Computed values

Compound & System & Theory & Interlayer binding energy E$_{b}$ of the two sheets [J m⁻²] \\
\hline
Bi2Te3 & sheet, two layers, parallel, Te over Bi & DFT (LDA) & 0.220 \\